hexagonal FeIn [#191], spins 120° order / PBEsol / density of states N(E) averaged over approximately EF ± 0.2 eV 1.085 states/eV per atom / max. atomic spin moment ms 1.879 Bohr magnetons / energy difference E − E(ferromagnetic start) 233.7 meV per Fe atom
tetragonal KGeO [#139], on the lattice of RbGeO / HSE06 / density of states N(E) averaged over approximately EF ± 0.2 eV 0.175 states/eV per atom
Ti5Co4Ag [P4/mmm], +1% uniaxial strain along [110] / PBEsol (remark: doubtful) / density of states N(E) averaged over approximately EF ± 0.2 eV 1.197 states/eV per atom / max. atomic spin moment ms 0.604 Bohr magnetons / E_strain 0.519 meV atom⁻¹
cubic ZnIr2Ge [#225] / rSCAN / density of states N(E) averaged over approximately EF ± 0.2 eV 0.387 states/eV per atom / ⟨vF⟩ 3.611 10⁵ m/s
orthorhombic MnCo3Pd [#44], -1.2% biaxial strain in the (010) plane / r2SCAN / density of states N(E) averaged over approximately EF ± 0.2 eV 0.771 states/eV per atom / spin polarization P close to the Fermi level -58.58 % / max. atomic spin moment ms 3.247 Bohr magnetons
cubic Zr3Ge [#223], on the lattice of Nb3Ge / HSE06 / density of states N(E) averaged over approximately EF ± 0.2 eV 0.816 states/eV per atom
tetragonal RuSn2 [#140], -2.4% uniaxial strain along [100], other dimensions held / PBEsol / density of states N(E) averaged over approximately EF ± 0.2 eV 0.597 states/eV per atom / E_strain 8.523 meV atom⁻¹ / uniaxial normal stress (compression negative) -5.973 GPa
hexagonal HfWSi [#189] / WC / density of states N(E) averaged over approximately EF ± 0.2 eV 0.952 states/eV per atom
monoclinic Mn2Pt3Ni2 [#8] / r2SCAN / density of states N(E) averaged over approximately EF ± 0.2 eV 0.698 states/eV per atom / spin polarization P close to the Fermi level -51.22 % / max. atomic spin moment ms 3.976 Bohr magnetons
rhombohedral MgZnPt3Si [#160] / HSE06 (remark: doubtful) / density of states N(E) averaged over approximately EF ± 0.2 eV 0.139 states/eV per atom
tetragonal V5Se4 [#87], +3% uniaxial strain along [100] / PBEsol / density of states N(E) averaged over approximately EF ± 0.2 eV 0.701 states/eV per atom / E_strain 5.082 meV atom⁻¹ / uniaxial normal stress (compression negative) 3.805 GPa
tetragonal Pt5CdSi [#123] / optB88-vdW / density of states N(E) averaged over approximately EF ± 0.2 eV 0.637 states/eV per atom / arithmetic mean of the Voigt and Reuss shear moduli 52.32 GPa / Hill Young's modulus EH 143.7 GPa / elastic stiffness coefficient c11 241.5 GPa / elastic stiffness coefficient c12 191.0 GPa / elastic stiffness coefficient c13 148.0 GPa
hexagonal SnSe [#194], on the lattice of SnS / r²SCAN-L / density of states N(E) averaged over approximately EF ± 0.2 eV 0.202 states/eV per atom / ⟨vF⟩ 6.755 10⁵ m/s
monoclinic Ti6CSe2 [#12] / TM / density of states N(E) averaged over approximately EF ± 0.2 eV 0.682 states/eV per atom
trigonal Ni3Pd2Cu [#164], at 3 GPa / vdW-DF-C09 / density of states N(E) averaged over approximately EF ± 0.2 eV 1.463 states/eV per atom / spin polarization P close to the Fermi level -69.52 % / max. atomic spin moment ms 0.750 Bohr magnetons
Ti5Mo4Ni [P4/mmm] / LDA / density of states N(E) averaged over approximately EF ± 0.2 eV 1.291 states/eV per atom
trigonal Ba2NiPtSe6 [#164] / HSE06 / density of states N(E) averaged over approximately EF ± 0.2 eV 0.135 states/eV per atom
cubic HfFe5 [#216], -2% biaxial strain in the (001) plane / LDA+SOC / density of states N(E) averaged over approximately EF ± 0.2 eV 1.247 states/eV per atom / max. atomic spin moment ms 2.613 Bohr magnetons / max. abs. orbital moment on a single atom 0.096 Bohr magnetons
CrCl3 [Pm-3m] / LDA (remark: not the ground state) / density of states N(E) averaged over approximately EF ± 0.2 eV 1.316 states/eV per atom / ⟨vF⟩ 1.615 10⁵ m/s / spin polarization P close to the Fermi level 99.29 % / max. atomic spin moment ms 3.051 Bohr magnetons [expt.: CrCl3 (hexagonal): ordered moment = 2.7 μB (for Cr, neutron diffraction)]
rhombohedral Ga4PBi3 [#160], on the lattice of Ga4AsBi3 / optB88-vdW / density of states N(E) averaged over approximately EF ± 0.2 eV 0.117 states/eV per atom
UPtAs2 [P4/nmm] / r2SCAN / density of states N(E) averaged over approximately EF ± 0.2 eV 0.832 states/eV per atom / spin polarization P close to the Fermi level 44.54 % / max. atomic spin moment ms 1.940 Bohr magnetons
A15 V3Pd, +0.5% uniaxial strain along [111] / mBEEF / density of states N(E) averaged over approximately EF ± 0.2 eV 1.492 states/eV per atom
CoFeAl [I4mm] / AM05+SOC / density of states N(E) averaged over approximately EF ± 0.2 eV 0.642 states/eV per atom / max. atomic spin moment ms 2.044 Bohr magnetons / max. abs. orbital moment on a single atom 0.046 Bohr magnetons
orthorhombic Pt3AgCu4 [#25], -2% uniaxial strain along [010] / PBEsol / density of states N(E) averaged over approximately EF ± 0.2 eV 0.495 states/eV per atom / E_strain 1.106 meV atom⁻¹ / uniaxial normal stress (compression negative) -1.350 GPa